## chalcopyrite silver aluminum disulfide (I4̄2d, no. 122)
r2SCAN's harmonic phonons, and in part a learned potential's expansion of a structure that it relaxed and DFT didn't results
ΔEg(ZPR) with r²SCAN phonons: -156 meV
ΔEg(300 K) vs. the clamped-nuclei gap (r²SCAN phonons): -246 meV
temperature derivative of the energy gap at T ≈ 300 K, with r²SCAN phonons: -0.503 meV/K

## Al₃AsP₂ (Cmc2₁, no. 36)
r2SCAN's harmonic phonons, and in part a learned potential's expansion of a structure that it relaxed and DFT didn't results
ΔEg(ZPR) with r²SCAN phonons: -86 meV
ΔEg(300 K) vs. the clamped-nuclei gap (r²SCAN phonons): -153 meV
temperature derivative of the energy gap at T ≈ 300 K, with r²SCAN phonons: -0.346 meV/K